Computed values

HSE06 predicts that the (100) surface of RbAgHgTe2 (C2/m) (13.7 Å slab) has an ionization potential of 4.4 eV.

BLYP predicts that S substituting for Cl in a sheet of InAlCl6 (1 in 24) has an ionization potential of 7.2 eV.

HSE06 gives the (010) surface of AgSnInSe3 (Cmcm) (13.4 Å film) an ionization potential of 5.3 eV.

HSE06 predicts that the (010) surface of In5P4Sb (Cm) (6.4 Å slab) has an ionization potential of 5.4 eV.